Computed values

Crystal & Space group & Case & Functional & Conduction band minimum below the vacuum level [eV] \\
\hline
RbKS & Pnma & (010) surface, 9.9 Å film & MGGAC & 0.65 \\